hexagonal Ba6 Lu2 O17 Ti4 (space group P63/mmc)
functional: r²SCAN+U
energy of formation: -3.47 eV/atom

orthorhombic Al1 O5 Sc1 Ti1 (space group Amm2)
functional: r2SCAN meta-GGA
bulk modulus: 187 GPa

tetragonal Ba1 Mn1 Nd2 O5 (space group I4/mcm)
functional: r²SCAN+U
density: 6.85 g/cm³
energy above competing phases: 15 meV/atom

BaGe3 (space group P63/mmc), (0001) surface
functional: r2SCAN meta-GGA
work function: 3.20 eV

tetragonal copper iron selenide (space group P-42m)
functional: r2SCAN meta-GGA
shear modulus: 20 GPa
Young's modulus: 51 GPa

TaO2 (space group C2/m), start: HSE06
functional: G0W0 from HSE06 with spin-orbit coupling
margin of the class by G0W0: 1.32 eV
inversion energy by G0W0 (negative if inverted): 1.32 eV

monoclinic Al1 In18 N19 O5 Zn5 (space group Pm), (0 1 0)-oriented surface
functional: r²SCAN+rVV10
surface energy: 1.38 J/m2

WC-type vanadium nitride (space group P-6m2), (11-21)-oriented surface
functional: r2SCAN meta-GGA
surface energy: 3.63 J/m2

tetragonal Ge1 Se2 Te1 Th4 (space group P4/mmm)
functional: r²SCAN+rVV10, for the best-conducting or the mean polarisation
remark: above a zero of ε1 at 2.11 eV that is too damped to count
energy of the lowest plasmon for the best-conducting or the mean polarisation: 13.10 eV

orthorhombic In2 Na1 S3 (space group Immm), (1 0 1)-oriented surface
functional: r²SCAN+rVV10
surface energy: 0.42 J/m2

Cu4MgNb2Te8 (space group P-4m2)
functional: r2SCAN meta-GGA
energy of formation: -0.33 eV/atom

KLiZnSbP (space group P4/nmm)
functional: rev-vdW-DF2
net moment: 0.00 μB/atom

TlSbPo2 (space group P63/mmc)
functional: r²SCAN+rVV10
bulk modulus: 35 GPa

trigonal Cu6 O5 Rb4 (space group P31m)
functional: r²SCAN+U
shear modulus: 8 GPa
Young's modulus: 20 GPa

orthorhombic Cs2 Hg1 Sn1 Te4 (space group Fddd)
functional: an optimally tuned hybrid (PBE-based, with a spin-orbit correction)
calculated excess of the least direct gap over the band gap, by the optimally tuned hybrid: 0.00 eV

orthorhombic Cu4 O8 Ra1 Sr1 (space group Cmmm), temperature: 300
functional: Boltzmann equation in r²SCAN
mean lattice thermal conductivity at 300 K by the Boltzmann equation in r2SCAN: 10.76 W/(m K)
lattice thermal conductivity in r2SCAN at 300 K in the worst direction: 2.51 W/(m K)
ratio of the lattice thermal conductivity in r2SCAN at 300 K in the best direction to that in the worst: 10.5
mean width of the phonons, as a share of their frequency, in r2SCAN at 300 K: 1.7 %
share of the lattice thermal conductivity that is tunnelling between modes at 300 K by the Boltzmann equation in r2SCAN: 3.60 %

Ta4Ge3As5 (space group P-42m)
functional: DFT (PBEsol)
net moment: 0.00 μB/atom

cubic Au3 Sb4 Sc3 (space group I-43d)
functional: r²SCAN+rVV10
volume: 22.1 Å³/atom

rhombohedral O6 Pb1 Sn1 Ti2 (space group R3m), (10-10)-oriented surface
functional: r2SCAN meta-GGA
surface energy: 0.79 J/m2

rhombohedral As2 Ba4 Pd1 (space group R-3m), (10-11)-oriented surface
functional: r²SCAN+rVV10
surface energy: 0.56 J/m2

tetragonal Bi4 F1 O11 Rb4 (space group I4/mmm)
functional: r²SCAN+rVV10
plasma frequency along a: 3.05 eV
plasma frequency along b: 3.05 eV
plasma frequency along c: 2.79 eV
highest plasma frequency of any direction: 3.05 eV

orthorhombic Ca2 Hf1 O4 (space group Pbam), temperature: 300
functional: Boltzmann equation in r²SCAN
mean lattice thermal conductivity in r2SCAN at 300 K: 9.2 W/(m K)
lattice thermal conductivity in its worst direction at 300 K by the Boltzmann equation in r2SCAN: 6.03 W/(m K)
ratio of the best direction's lattice thermal conductivity to the worst's at 300 K by the Boltzmann equation in r2SCAN: 2.46
mean width of the phonons, as a share of their frequency, at 300 K by the Boltzmann equation in r2SCAN: 1.89 %
share of the lattice thermal conductivity that is tunnelling between modes at 300 K by the Boltzmann equation in r2SCAN: 4.23 %

triclinic Bi2Sb2C3H6Te5Cl2 (space group P1)
functional: rev-vdW-DF2
volume: 22.5 Å³/atom

cubic Fe2 W1 Zn1 (space group Fm-3m)
functional: HSE06 hybrid DFT
calculated band gap: 0.00 eV

tetragonal Mg1 N4 Sc2 Zr1 (space group P4/mmm)
functional: r2SCAN meta-GGA
volume: 11.4 Å³/atom

Y2ThGe4Si8O4 (space group R-3m)
functional: r2SCAN meta-GGA
net moment: 0.00 μB/atom

Ge5S6 (space group C2/m)
functional: r²SCAN+D4 with independent particles and HSE06's gap, where absorption reaches 1 per μm
remark: by direct transitions alone, 0.09 eV above the indirect gap
photon energy at which absorption reaches 1 per μm: 1.47 eV

tetragonal Ag2 Al1 B1 O4 (space group I-4)
functional: B3LYP
calculated band gap: 2.81 eV

monoclinic Cs1 Cu1 P1 Se2 Te1 (space group P21/c)
functional: HSE06 hybrid DFT
calculated least direct gap: 2.24 eV
calculated band gap with spin-orbit coupling: 1.96 eV

cubic V1 Zr1 (space group Pm-3m)
functional: r2SCAN meta-GGA
largest atomic moment: 2.52 μB
magnetisation: 0.00 T
size of the spin polarisation at Fermi level: 0.00 %
lead of parallel spins over the best other order: -228 meV per magnetic atom

rhombohedral Ca1 N4 Ta2 (space group R-3m)
functional: rev-vdW-DF2
density: 7.72 g/cm³
energy above competing phases: 228 meV/atom

hexagonal B1 Mo1 O3 (space group P63/m)
functional: r²SCAN+U
free path beyond which half of the heat is carried at 300 K by the Boltzmann equation in r2SCAN+U: 72.4 nm
share of the heat-carrying phonons' scattering that is by four-phonon collisions at 300 K by the Boltzmann equation in r2SCAN+U: 13.9 %